{"formula": "Al(C2H5)3 adsorbed on Al-terminated Al3Ti(110) precovered with 7.1 CH3 per nm²", "case": "1.4 nm² cell", "xc": "optB88-vdW//rev-vdW-DF2", "remark": "the layer has a lower arrangement that the search missed; the search may have missed a lower arrangement of the layer; the layer is metastable; a rough estimate, and no saddle; the path's top lies elsewhere", "energy barrier for the molecule to penetrate the adlayer, relative to the gas phase [eV]": 0.92}
{"formula": "TaI5(ads) on Al3Ta(110) (Al-term., 3.6 CH3CH(CH2)CH3/nm² preadsorbed)", "case": "supercell area of 1.4 nm²", "xc": "r2SCAN+rVV10//rev-vdW-DF2", "remark": "a rough estimate, and no saddle", "energy barrier for the molecule to penetrate the adlayer, relative to the gas phase [eV]": 1.48}
{"formula": "Al(C2H5)3 adsorbed on Al-terminated θ-CuAl2(001) precovered with 6.2 I per nm²", "case": "1.46 nm² cell", "xc": "r2SCAN+rVV10//rev-vdW-DF2", "remark": "a rough estimate, and no saddle", "energy barrier for the molecule to penetrate the adlayer, relative to the gas phase [eV]": 0.71}
{"formula": "AlCl3 adsorbate on gamma-TiAl(110) (Al termination) precovered with I at 6.6 nm⁻²", "case": "supercell area of 1.37 nm²", "xc": "r2SCAN+rVV10//rev-vdW-DF2", "remark": "may include a further rebuilding of the surface; the slab's lower magnetic state isn't used; a rough estimate, and no saddle; the path's top lies elsewhere", "energy barrier for the molecule to penetrate the adlayer, relative to the gas phase [eV]": 1.08}
{"formula": "adsorbed MoCl5 on the Si-terminated tetragonal-phase MoSi2(112) slab with a preadsorbed CH3 coverage of 6.5 nm⁻²", "case": "supercell area of 1.24 nm²", "xc": "r2SCAN+rVV10//rev-vdW-DF2", "remark": "the layer has a lower arrangement that the search missed; may include a further rebuilding of the surface; a rough estimate, and no saddle; the path's top lies elsewhere", "energy barrier for the molecule to penetrate the adlayer, relative to the gas phase [eV]": -0.15}
{"formula": "SiH3CH3 adsorbed on Si-terminated NbSi2(10-12) precovered with 9.1 Cl per nm²", "case": "supercell area of 1.53 nm²", "xc": "rev-vdW-DF2", "remark": "the layer has a lower arrangement that the search missed; the search may have missed a lower arrangement of the layer; may include a further rebuilding of the surface; a rough estimate, and no saddle", "energy barrier for the molecule to penetrate the adlayer, relative to the gas phase [eV]": 0.91}
{"formula": "SiH3CH3 adsorbed on Ni-terminated δ-Ni2Si(100) (axes b < a < c) precovered with 7.6 CH3 per nm²", "case": "1.05 nm² cell", "xc": "optB88-vdW//rev-vdW-DF2", "remark": "a rough estimate, and no saddle", "energy barrier for the molecule to penetrate the adlayer, relative to the gas phase [eV]": 0.86}